DFT results

Calculations on the HF-induced splitting of the Si–N bond in a water-solvated silicon nitride cluster (Si(NHSiH3)2(NH2)-NHSiH3) (3 additional explicit water molecules, 1 M etchant, associative mechanism) with ωB97M-V/SMD//B3LYP-D4 (remark: this method missed its lab check; probably overstates the barrier, as another protonated group would leave first; ωB97M-V's Si-N barriers are far below those from measured etch rates) yield a log10 of the Eyring rate per bond in s⁻¹ (25 °C, 1 mol/L of etchant) of -0.5 and a log10 of the second-order Eyring rate constant per bond in L mol⁻¹ s⁻¹ (25 °C, dilute limit) of 7.2.
With r2SCAN, we obtain for La_{Ru} in Ru2Al3 (I4/mmm) (element-rich limits at μi = μi(pure element) or where a vacancy formation energy reaches zero, other compounds neglected) (remark: not checked against measurements) a solution energy (Ru-rich, La from bulk La) of 4.71 eV and a solution energy (Al-rich, La from bulk La) of 2.79 eV.
Calculations on the reaction Pt(CH3)2(cod)(g) + 10 H2O(g) → Pt(s) + 10 CO(g) + 19 H2(g) (cod: 1,5-cyclooctadiene) with ωB97M(2) with measured sublimation enthalpies (remark: the same calculation in ωB97M-V missed its lab check) yield a reaction enthalpy at 298 K of 12.51 eV.
With rev-vdW-DF2, we obtain for the band of the skeletal bend at N bonded to two C and two Ru (mixed with the rock of CH3 bonded to N; the higher in wavenumber of 2 such; one mode per cell) at the reacting site before the step SiMe3* → SiMe2* + Me* (earlier: SiMe3(NMe2) dissociates at its bond to NMe2) on Ru(0001) with no preadsorbed species (1.0 nm² surface cell) (remark: such values missed their lab check in r2SCAN+rVV10) a harmonic wavenumber of 500 cm-1.
Calculations on Ni on Zr's site in monoclinic ZrO2 (P21/c) (net spin 1 μB at charge +1 and 2 μB at charge 0) with HISS (remark: the same atoms are lower as another defect; a lower electronic state was found; such values missed their lab check) yield a relaxation energy (charge +1, from the geometry of charge 0) of 1.13 eV, a Huang Rhys factor (charge +1, from the geometry of charge 0) of 20, an effective phonon energy (charge +1, along the +1/0 configuration coordinate) of 50 meV, a relaxation energy (charge 0, from the geometry of charge +1) of 1.38 eV, a Huang Rhys factor (charge 0, from the geometry of charge +1) of 28 and an effective phonon energy (charge 0, along the +1/0 configuration coordinate) of 44 meV.
With ωB97X-D3(BJ), we obtain for gaseous MgCp(OSiMe3)⁺ (doublet, rearranged, cation of: (cyclopentadienyl)(trimethylsiloxo)magnesium) a zero-point energy of 5.372 eV.
Calculations on the (Mg_{C}–Sn_{C}) defect complex in C (Fd-3m) (charge -1, spin 1/2, about C1 symmetry, nucleus: C with 4 C at 1.45 to 1.65 Å and 1 Mg at 1.84 Å, 3.07 Å from the atom with the most spin) with DD-PBE0 on HSE06 geometries yield an isotropic ¹³C hyperfine coupling a of -14.9 MHz, an axial ¹³C hyperfine coupling b (A∥ = a + 2b) of 1.65 MHz and a net spin on the atom (in its Voronoi cell) of 0.011 electrons.
Calculations on Sn_{Al} in sapphire (Al2O3) (net magnetization 1 μB (q = 0), 0 μB (q = -1)) with HSE06 + one-dimensional multiphonon theory (remark: one charge is never the lowest (negative U); such values missed their lab check badly, and real capture can be far faster) yield a direct multiphonon capture cross-section at 300 K (electron capture at charge 0) of 4.5e-15 cm², a direct multiphonon capture cross-section at 150 K (electron capture at charge 0) of 4.1e-15 cm², a direct multiphonon capture cross-section at 450 K (electron capture at charge 0) of 5.8e-15 cm², a direct multiphonon capture coefficient at 300 K (electron capture at charge 0) of 8.6e-08 cm³/s and an activation energy of the capture cross-section near 300 K (electron capture at charge 0) of 0.01 eV.